Computed values

With hybrid DFT (HSE06), we obtain for Sc on Hf's site next to interstitial H in monoclinic HfO2 (P21/c) (charge +1, spin 1/2, about C1 symmetry, nucleus: O with 1 H at 1.84 Å, 2 Hf at 2.05 to 2.18 Å and 1 Sc at 2.11 Å, 2.69 Å from the atom with the most spin) an isotropic ¹⁷O hyperfine coupling a of -14.5 MHz, an axial ¹⁷O hyperfine coupling b (A∥ = a + 2b) of -12.2 MHz, a quadrupole coupling eQVzz/h of ¹⁷O of -1.16 MHz, a field-gradient asymmetry η of 0.34, a net spin on the atom (in its Voronoi cell) of 0.071 electrons and a net s spin on the atom (in its PAW sphere) of 0.002 electrons.
With PBEsol on HSE06 geometries, we obtain for a defect pair of sulfur at the oxygen position and the silicon vacancy (SO–VSi) in α-quartz SiO2 (P3221) (charge +1, spin 1/2, about C1 symmetry, nucleus: O with 1 S at 1.57 Å and 1 Si at 1.66 Å, 1.57 Å from the atom with the most spin) (remark: this charge is never the stable one) an isotropic ¹⁷O hyperfine coupling a of 0.20 MHz, an axial ¹⁷O hyperfine coupling b (A∥ = a + 2b) of -11.2 MHz, a quadrupole coupling eQVzz/h of ¹⁷O of -8.38 MHz and a net spin on the atom (in its Voronoi cell) of 0.066 electrons.